First-principles data

amorphous ternary oxide containing indium and zinc in a mole ratio of 1 to 2, O atom (bonded to 2 In and 2 Zn at 1.90 to 2.17 Å), defect-free, quenched sample 4; r2SCAN (remark: such values missed their lab check; a learned potential made the glass); quadrupole coupling C_Q of ¹⁷O -2.06 MHz; field-gradient asymmetry η 0.59
rock-salt MgO, Hg-for-Mg substitution, charge +2, spin 1, about Oh symmetry, nucleus: Mg with 6 O at 2.03 to 2.13 Å, 4.29 Å from the atom with the most spin, mean of 6 alike; DD-PBE0 on HSE06 geometries; quadrupole coupling eQVzz/h of ²⁵Mg 2.19 MHz; net spin on the atom (in its Voronoi cell) 0.007 electrons
amorphous oxide with a metal composition of In:Ga:Zn = 1:3:6, Zn atom (bonded to 4 O; 3.76 Å from the defect) at two interstitial H from a split H2 (charge 0; as one H on metal and a hydroxyl; the metals nearest to either H are Zn at 1.7 Å, Zn at 1.8 Å, Ga at 2.3 Å, Zn at 2.5 Å and In at 2.7 Å); r2SCAN (remark: not checked against measurements; a learned potential made the glass; with the core hole its sign may differ); initial-state Zn 1s binding-energy shift (relative to its element's mean in the defect-free film) -0.07 eV; initial-state Zn 1s binding-energy shift (relative to the same atom without the defect) -0.04 eV
wurtzite GaN, Rh interstitial, charge +1, spin 1, about C3v symmetry, nucleus: Ga with 4 N at 1.94 to 1.96 Å, 3.95 Å from the atom with the most spin, mean of 3 alike; r2SCAN on HSE06 geometries (remark: the isotropic part lacks core polarization; in a test radical the isotropic part was over 25% off the all-electron value); isotropic ⁶⁹Ga hyperfine coupling a 26.1 MHz; axial ⁶⁹Ga hyperfine coupling b (A∥ = a + 2b) 2.42 MHz
hydroxylated (101) face of α-cristobalite (SiO2) bearing 4.9 Q³ silanols per nm², etch step (*O)3Si(CH3) + H2O(g) → (*O)2Si(CH3)(OH) + *OH (H2O breaking the Si-O back bond), 1.63 nm² cell; transition-state theory on HSE06-D3(BJ)//r2SCAN+rVV10 with a ωB97M-V cluster correction (remark: r2SCAN+rVV10 missed its lab check on barriers); log10 of the rate constant of crossing the barrier in s⁻¹ (from the adsorbed state, 25 °C) -24.2; log10 of the rate constant of crossing the barrier in s⁻¹ (from the adsorbed state, 250 °C) -8.5; log10 of the rate constant of crossing the barrier in s⁻¹ (from the adsorbed state, 600 °C) -0.2
monoclinic HfO2, F interstitial complexed with a Ti-for-Hf substitution, charge -2, spin 1/2, about C1 symmetry, nucleus: Hf with 7 O at 2.06 to 2.24 Å, 3.37 Å from the atom with the most spin; HSE06; net spin on the atom (in its Voronoi cell) 0.003 electrons; net d spin on the atom (in its PAW sphere) 0.002 electrons
amorphous In-Ga-Zn oxide (In:Ga:Zn = 1:4:1), O atom (bonded to 1 In, 1 Ga and 2 Zn; 3.46 Å from the defect) at interstitial H (charge +1; as a hydroxyl; nearest metals Ga at 2.3 Å, Zn at 2.4 Å, Zn at 2.4 Å, Ga at 2.7 Å and Ga at 3.0 Å); LAK on r2SCAN geometries (remark: such values missed their lab check; a learned potential made the glass); quadrupole coupling C_Q of ¹⁷O 1.90 MHz
zinc-blende BN, Cu-for-B substitution, charge -1, 1 unpaired electron, no free-carrier scattering, 1e20 defects/cm³; HSE06 (partly with r2SCAN force constants) + T-matrix and Boltzmann transport (remark: the same calculation in r2SCAN missed its lab check on dopants that give free carriers; the defect's scattering is probably a little low; leaves out scattering by the defect's spin or reorientation; rough, as its electronic state depends on the k-points; the force constants are rough); lattice thermal conductivity at 300 K (with only the defect's force-constant change) 347 W/(m K)
C diffusion along the coincidence interface of Ru(0001) with two sheets of graphene, matched at 13:16 surface cells, rotated by 13.9°, graphene strained by -1% and -1%; r2SCAN+rVV10 (remark: the same calculation in r2SCAN missed its lab check; an idealized interface); segregation energy from its most stable site in bulk Ru (negative if bound) -0.24 eV
β-Ga2O3 [C2/m], O vacancy defect complexed with a C-for-O substitution, on the O site with 3 Ga neighbours at a mean 1.91 Å and the O site with 4 Ga neighbours at a mean 2.01 Å, net spin 1 μB at charge +1 and 0 μB at charge 0, in a metastable form at charge 0; r2SCAN (remark: one charge is never the lowest (negative U); a lower electronic state was found; such values missed their lab check); relaxation energy (charge +1, from the geometry of charge 0) 1.43 eV; Huang Rhys factor (charge +1, from the geometry of charge 0) 46; effective phonon energy (charge +1, along the +1/0 configuration coordinate) 27 meV; relaxation energy (charge 0, from the geometry of charge +1) 0.92 eV; Huang Rhys factor (charge 0, from the geometry of charge +1) 31; effective phonon energy (charge 0, along the +1/0 configuration coordinate) 23 meV
gaseous SeH(hmds), name: (bis(trimethylsilyl)amido)hydridoselenium; binary-encounter-Bethe (BEB) theory on G0W0 levels//ωB97X-D3(BJ) (remark: not checked against measurements); electron-impact ionization rate coefficient (Maxwellian electrons, kT = 2 eV) 1e-15 m³/s; electron-impact ionization rate coefficient (Maxwellian electrons, kT = 3 eV) 7.7e-15 m³/s; electron-impact ionization rate coefficient (Maxwellian electrons, kT = 5 eV) 4.9e-14 m³/s; electron-impact ionization rate coefficient (Maxwellian electrons, kT = 10 eV) 2.5e-13 m³/s
PH3 adsorbed on Al/Cu-terminated θ-CuAl2(101); RPBE//rev-vdW-DF2 (remark: the same calculation in rev-vdW-DF2 missed its lab check); adsorption energy (negative if bound) -0.20 eV
tetragonal rutile O2Sn, H interstitial complexed with an In-for-Sn substitution, charge +1, spin 1/2, about C1 symmetry, nucleus: O with 2 Sn at 2.17 to 2.18 Å and 1 In at 2.30 Å, with the most spin; r2SCAN on HSE06 geometries; quadrupole coupling eQVzz/h of ¹⁷O -8.60 MHz; net spin on the atom (in its Voronoi cell) 0.677 electrons
N on O's site with added F near the interface of amorphous SiO2 on amorphous InGaZnO4 (model 2), 3.5 Å into the amorphous InGaZnO4 from interface 1; HISS (remark: one site in one model; its depth differs with its charge; not checked against measurements); binding energy (positive if bound) relative to a free F atom (charge -1 before and after) 2.53 eV; binding energy (positive if bound) relative to a free F atom (Fermi level at the CBM of amorphous InGaZnO4) 4.11 eV
reaction HI* → H* + I* on Al/Co-terminated CoAl(110) precovered with 3.3 I per nm², 0.91 nm² cell; harmonic transition-state theory on optB88-vdW//rev-vdW-DF2 (remark: the same calculation in rev-vdW-DF2 missed its lab check on clean surfaces' barriers; any barrier to entering the layer is left out; the saddle is mainly another motion than the bond's breaking); log10 of the reaction probability per collision from the gas (300 °C, if the layer doesn't block it) 0.0
tetragonal SrTiO3 [I4/mcm], Al on Ti's site next to F on O's site, charge +1, spin 1/2, on the O site with 4 Sr and 2 Ti at a mean 2.49 Å, about C1 symmetry, nucleus: Ti with 6 O at 1.85 to 2.18 Å, 2.18 Å from the atom with the most spin; DD-PBE0 on HSE06 geometries (remark: some of the distortion may be the host's own); isotropic ⁴⁷Ti hyperfine coupling a 0.94 MHz; axial ⁴⁷Ti hyperfine coupling b (A∥ = a + 2b) -0.26 MHz; quadrupole coupling eQVzz/h of ⁴⁷Ti 21.0 MHz; net spin on the atom (in its Voronoi cell) -0.009 electrons
Ru [P63/mmc], Al-Ti pair (Al on Ru's site and Ti on Ru's site), 96-site supercell; r2SCAN (remark: not checked against measurements; only an order of magnitude, with no vibrational entropy); log10 of the equilibrium pairing constant (the pairs' concentration over the product of the lone atoms', all per host atom, in dilute solution at 100 °C) 1.7; log10 of the equilibrium pairing constant (the pairs' concentration over the product of the lone atoms', all per host atom, in dilute solution at 400 °C) 1.4
amorphous ternary oxide containing gallium and zinc in a mole ratio of 1 to 1, O atom (neighbours Ga at 1.82 Å (which has 4 O), Zn at 1.91 Å (4 O), Zn at 1.98 Å (4 O); 3.44 Å from the defect) at an O vacancy holding two H (charge 0; as two H on metals; the missing O was bonded to 2 Ga and 1 Zn; nearest metals Ga at 1.8 Å, Ga at 1.9 Å, Zn at 2.4 Å, Zn at 2.6 Å and Ga at 3.4 Å); HSE06 ΔSCF on r2SCAN geometries (remark: not checked against measurements; a learned potential made the glass; includes a lasting rearrangement of the glass); core-level O 1s binding-energy shift (relative to its element's mean in the defect-free film) -0.52 eV
wurtzite AlN [P6_3mc], Y-for-Al substitution complexed with a Hf-for-Al substitution, charge 0, spin 1/2, about C1 symmetry, nucleus: Y with 5 N at 2.16 to 2.99 Å, part of the defect, 3.1 Å from the atom with the most spin; PBEsol on HSE06 geometries (remark: hardly checked against measurements for such a metal; the isotropic part lacks core polarization); isotropic ⁸⁹Y hyperfine coupling a -22.2 MHz; axial ⁸⁹Y hyperfine coupling b (A∥ = a + 2b) -10.2 MHz
diamond-cubic Ge [Fd-3m], substitutional C dopant complexed with a substitutional Bi dopant, at the measured lattice, charge +1, atom: C with 3 Ge at 2.08 Å and 1 Bi at 2.39 Å, part of the defect; r2SCAN; Bader charge of C (ground state) -1.12 e
vacant Al site near the boundary between Al2O3 and Al0.25Ga0.75N(0001), 0.8 Å into the Al0.25Ga0.75N from interface 1, the Ga face, (0001), of Al0.25Ga0.75N against Al2O3, at a site bonded to 3 N + 1 O; r2SCAN (remark: one site in one model; a metastable level in HSE06; includes a wider rearrangement of the stack; not converged with the cell's size; the same calculation in HSE06 missed its lab check); transition level above valence band of Al0.25Ga0.75N (+2/-1) 1.13 eV
W-doped α-Ga2O3 (R-3c) with 6.25% of the Ga sites substituted (2.6×10²¹ cm⁻³), periodic array of neutral dopants, at the undoped r2SCAN lattice, no spin-orbit coupling; HSE06 on r2SCAN geometries (remark: not checked against measurements; other states lie between the host-like edges); computed change in the band gap on doping (between the host-like band edges) 0.261 eV; computed gap between the doped cell's filled and empty bands (at the sampled k-points) 0.994 eV
CoCp2 adsorbed on hydroxylated bixbyite In2O3(111), with 3.4 bridging OH per nm², coverage 0.56 per nm², intact; r2SCAN+rVV10 (remark: the gap nearly closes, so it's sensitive to the cell and method); shortest nonbonded distance from adsorbate C to surface In 3.02 Å; largest change in Co-C bond length on adsorption -0.087 Å; largest change in C-C bond length on adsorption 0.028 Å
WO3 [P21/c], Sr on W's site, with the pure elements as reservoirs; rev-vdW-DF2 with HSE06 band edges (remark: not converged with the cell's size; not checked against measurements); formation energy with Fermi level in mid gap 5.97 eV; most stable charge with Fermi level in mid gap 0.00 e
zircon (O4SiZr), oxygen divacancy, charge +1, spin 1/2, about C2v symmetry, nucleus: O with 1 Si at 1.65 Å and 2 Zr at 2.12 to 2.25 Å, 3.85 Å from the atom with the most spin, mean of 2 alike; DD-PBE0 on HSE06 geometries (remark: the sign means little, as η is near 1); quadrupole coupling eQVzz/h of ¹⁷O 3.27 MHz
gas-phase insertion reaction of SiCl2 with Sn(CH3)4 giving Sn(SiCl2CH3)(CH3)3; ωB97X-D3(BJ); Sn-C distance (reacting bond in the first reactant) 2.14 Å; Sn-C Mayer bond order (reacting bond in the first reactant) 1.02; Hirshfeld charge on the Sn in the first reactant 0.52 e
amorphous ternary oxide containing gallium and zinc in a mole ratio of 1 to 5, Zn atom (bonded to 4 O; 3.08 Å from the defect) at interstitial H (charge -1; as a hydroxyl; nearest metals Zn at 2.4 Å, Zn at 2.5 Å, Zn at 2.5 Å, Zn at 2.8 Å and Zn at 3.1 Å); r2SCAN (remark: such values missed their lab check; a learned potential made the glass; it may ionize in a larger cell; metals trap two of the electrons, and in HSE06 such forms are almost never as stable as charge +1); quadrupole coupling C_Q of ⁶⁷Zn 10.5 MHz; field-gradient asymmetry η 0.16
HfSiO4 [I41/amd], Al on Si's site next to a vacancy of O, charge 0, Cs symmetry; HSE06 at r2SCAN's lattice; mean distance from Al to 3 O neighbours (for the defect's Al) 1.719 Å
amorphous oxide with a metal composition of In:Ga:Zn = 2:1:3, In atom (with a share of the trapped electrons; neighbours O at 2.07, 2.11, 2.21 and 2.64 Å; nearest metal In at 2.74 Å; 3.52 Å from the defect) at interstitial H (charge -1; as a hydroxyl; nearest metals Zn at 2.4 Å, Zn at 2.5 Å, Ga at 2.5 Å, In at 2.8 Å and Ga at 3.0 Å); r2SCAN (remark: a learned potential made the glass; metals trap two of the electrons, and in HSE06 such forms are almost never as stable as charge +1; includes a lasting rearrangement of the glass); gain of s electrons in the atom's sphere (relative to the same atom without the defect) 0.13
Sc-N bond breaking by HF(aq) plus H3O⁺(aq) in ScN modeled as a ScF2(H2O)-NHSc(OH)2(H2O) cluster, 3 further explicit waters, etchant at 1 mol/L, its parts already together, a path on which the metal first binds the new group; LC-ωPBE-D3(BJ)/SMD//B3LYP-D4 (remark: this method missed its lab check; the metal has fewer neighbors than in many solids, so may react far more easily than its film; the metal may hold too few waters; ωB97M-V's barriers on metals are below measured ones; forms with a further bridge, which can be much lower, were left out); Gibbs energy barrier at 25 °C (largest rise from the reactants or any minimum reached first) 54.3 kJ/mol; log10 of the Eyring rate per bond in s⁻¹ (25 °C, 1 mol/L of preassociated etchant) 3.3
amorphous In-Ga-Zn oxide (In:Ga:Zn = 5:1:3), In atom (bonded to 6 O; 3.31 Å from the defect) at an O vacancy (charge +2; the missing O was bonded to 2 In and 2 Zn; nearest metals In at 2.1 Å, Zn at 2.4 Å, In at 2.5 Å, Zn at 2.7 Å and Zn at 2.9 Å); r2SCAN (remark: such values missed their lab check, which had only other elements; a learned potential made the glass; includes a lasting rearrangement of the glass); quadrupole coupling C_Q of ¹¹⁵In -170 MHz; field-gradient asymmetry η 0.87
Si2W [I4/mmm], vacancy-mediated Zr diffusion, on W's site, paired with a vacancy of W; r2SCAN (remark: not checked against measurements; an upper bound; activation energies built on it missed their lab check); migration barrier (within the (001) plane) 7.03 eV; upper bound on the migration barrier (in all three dimensions) 9.65 eV; top of the highest hop in which the guest moves (above the lowest guest-vacancy pair) 4.70 eV